DFT results

Task: estimate the r²SCAN result for Hf substituting for Pt in VPt3 (Pm-3m) (1 in 24).
Answer: near-Fermi-level density of states (DOS, window half-width ≈ 0.4 eV) 0.820 states/eV per atom, near-EF spin polarization 65.49 %, total magnetic moment per cell 13.53 μB and largest single-site spin moment (m_max) 1.877 μB

Q: What does HSE give for Sc substituting for Y (next to 2 P, 1 S and 3 Se) in Y8P3Se4S (R-3m) (1 in 16)?
A: The near-Fermi-level density of states (DOS, window half-width ≈ 0.4 eV) is 0.292 states/eV per atom.